Q: What does DFT-PBEsol give for TaZr$_2$TiSi$_4$ (space group Pmmm, orthorhombic)?
A: The volume is 16 Å³/atom.